With DD-PBE0, we obtain for (O2)_i in a-InGaZnO4 (270 K/ps quench) (remark: a learned potential made the glass; not checked against measurements, and a related check on crystals missed) a standard deviation over sites beside voids of the transition level (0/-2) of 0.21 eV, a standard deviation over sites beside voids of the transition level (0/-1) of 0.28 eV and a standard deviation over sites beside voids of the transition level (-1/-2) of 0.29 eV.